Simulation summary

[OFR2] triclinic CdAlInGeSbAs3 (space group P1, triclinic): energy of mixing from CdIn2GeSbAs3 and CdAl2GeSbAs3 in the Cm structure = -1.236 meV/atom